Computed values

Crystal  Method  Nearest-neighbor distance from adsorbate Ru to surface Ru [angstrom]  Minimum bond length from adsorbed-species carbon to surface ruthenium [angstrom]  Minimum bond length from adsorbed-species hydrogen to surface ruthenium [angstrom]  r_max(Ru–C), adsorbate-internal bonds [angstrom]  r_max(C–C), adsorbate-internal bonds [angstrom]  C–H bond length in the adsorbate [angstrom]
Ru(CH3C(CH2)CHC(CH2)CH2)(EtCp) adsorbed on Ru(10-15)  rev-vdW-DF2  2.49  2.14  1.92  2.25  1.53  1.16